alpha′-FeCo | WC (remark: doubtful) | N(E) within ~0.4 eV of E_F 0.729 states/eV per atom | spin polarisation in the vicinity of the Fermi level -54.24 %
cubic titanium carbide | PBEsol | N(E) within ~0.4 eV of E_F 0.158 states/eV per atom
Co5Os [R32] | optB88-vdW | N(E) within ~0.4 eV of E_F 1.356 states/eV per atom | spin polarisation in the vicinity of the Fermi level -4.26 % | largest on-site spin moment 1.009 Bohr magnetons
SrCo2As2 [I4/mmm, #139], point defect Ni(Co), sublattice concentration 1/10 | PBE | N(E) within ~0.4 eV of E_F 0.724 states/eV per atom | spin polarisation in the vicinity of the Fermi level 9.72 % | net spin magnetic moment per cell 5.947 Bohr magnetons | largest on-site spin moment 0.671 Bohr magnetons
Ni3Al4 [P-1, #2] | LDA | N(E) within ~0.4 eV of E_F 0.500 states/eV per atom
LiMg2Ag [Fm-3m, #225] | PBE+D3(BJ) | N(E) within ~0.4 eV of E_F 0.327 states/eV per atom
In2AlP2Sb [P-3m1, #164], neutral point defect V(In), 24-atom host supercell | r²SCAN | N(E) within ~0.4 eV of E_F 0.326 states/eV per atom
ZrTiC2 [R-3m] | PBEsol | N(E) within ~0.4 eV of E_F 0.169 states/eV per atom
TiHf2NbO8 [C2/m], F substituting for O (next to 2 Hf and 1 Nb), 12.5% F | PBEsol (remark: doubtful: the average over energy may be far from the value at the Fermi level itself, and can even change the other way) | N(E) within ~0.4 eV of E_F 0.357 states/eV per atom
Nb3Mo3Al2C4 [P-3m1, #164] | rSCAN | N(E) within ~0.4 eV of E_F 0.469 states/eV per atom
PbGeCSi [R3m, #160], neutral point defect V(Si), 28-atom host supercell | LDA | N(E) within ~0.4 eV of E_F 0.297 states/eV per atom
KLaTa2O6 [Cmmm, #65], point defect N(O) (site 1 of 3), sublattice concentration 1/18 | PBE | N(E) within ~0.4 eV of E_F 0.246 states/eV per atom
RhNi5Al6 [P4/mmm, #123], point defect Si(Al) (site 1 of 3), dopant: Si, 8.33% | PBEsol | N(E) within ~0.4 eV of E_F 0.382 states/eV per atom
ordered Hf0.5Zr0.5C [R-3m, #166], neutral point defect V(Hf), 28-atom host supercell | r2SCAN+D3(BJ)+SOC | N(E) within ~0.4 eV of E_F 0.285 states/eV per atom
LaBi2 [Cmce], Zr substituting for La, 1 in 8 | rev-vdW-DF2 | N(E) within ~0.4 eV of E_F 0.423 states/eV per atom
ordered Hf0.2Zr0.8 [P-6m2, #187] | PBEsol | N(E) within ~0.4 eV of E_F 1.117 states/eV per atom
double perovskite La2CoRuO6 | PBE | N(E) within ~0.4 eV of E_F 0.558 states/eV per atom | spin polarisation in the vicinity of the Fermi level -81.41 % | largest on-site spin moment 2.451 Bohr magnetons
rock-salt TaC [Fm-3m], neutral N interstitial, 32-atom cell | PBE | N(E) within ~0.4 eV of E_F 0.290 states/eV per atom
HfMoN2 [P-6m2, #187] | r²SCAN | N(E) within ~0.4 eV of E_F 0.543 states/eV per atom
Pd (palladium) | PBEsol (remark: doubtful) | N(E) within ~0.4 eV of E_F 1.578 states/eV per atom
diamond-cubic Ge [Fd-3m], neutral Ge interstitial, 32-atom cell | GFN1-xTB (tight binding) | N(E) within ~0.4 eV of E_F 0.202 states/eV per atom
ordered In0.25Ga0.75P0.25Sb0.75 [R3m, #160] | PW91 | N(E) within ~0.4 eV of E_F 0.059 states/eV per atom
ZrTiSnSe6, point defect I(Se) (next to 2 Sn and 1 Ti) in a sheet, dopant: I, 16.7% | r²SCAN | N(E) within ~0.4 eV of E_F 0.248 states/eV per atom
PbSiGe2 [R3m, #160], point defect Al(Si), sublattice concentration 1/7 | r²SCAN | N(E) within ~0.4 eV of E_F 0.132 states/eV per atom
Mn2CoNi [Pmmm, #47] | PW91 | N(E) within ~0.4 eV of E_F 1.492 states/eV per atom
zirconium carbosulfide MAX phase, point defect N(C), dopant: N, 25% | r²SCAN | N(E) within ~0.4 eV of E_F 0.287 states/eV per atom
MoN (molybdenum mononitride) [P6_3/mmc, #194] | PBE | N(E) within ~0.4 eV of E_F 0.426 states/eV per atom
AuCuSn2 [R3, #146], point defect Ga(Au) (site 1 of 3), sublattice concentration 1/6 | r2SCAN+rVV10 | N(E) within ~0.4 eV of E_F 0.337 states/eV per atom
alpha-molybdenum diboride | PBEsol | N(E) within ~0.4 eV of E_F 0.479 states/eV per atom | free-carrier plasma energy averaged over all directions 8.310 eV | ω_p (basal plane) 7.955 eV | intraband plasma frequency ω_p (E ∥ c) 8.977 eV | ρ × λ (directional average) 5.188 10⁻¹⁶ Ω m² | product of resistivity and electron mean free path in the ab plane 5.560 10⁻¹⁶ Ω m²
W2MoReS8, sheet | PBE (remark: doubtful) | N(E) within ~0.4 eV of E_F 0.364 states/eV per atom
NiPt15 [Im-3m, #229] | PBEsol | N(E) within ~0.4 eV of E_F 1.595 states/eV per atom
Sr2TiTaO6 [P4/mmm, #123], neutral point defect V(O) (next to 1 Ta and 1 Ti), 30-atom host supercell | revPBE | N(E) within ~0.4 eV of E_F 0.275 states/eV per atom